DFT results

With TASK, we obtain for an O vacancy near the interface of amorphous HfO2 on amorphous In2O3 (0.5 Å into the amorphous In2O3 from interface 2, at a site bonded to 1 Hf + 2 In) (remark: one site in one model; a nearby site is lower; a lower state of another sort isn't counted; not converged with the cell's size; a lower structure may be missing; the same calculation in HSE06 missed its lab check) an effective Hubbard correlation energy U of the defect at charge +1 of -0.88 eV.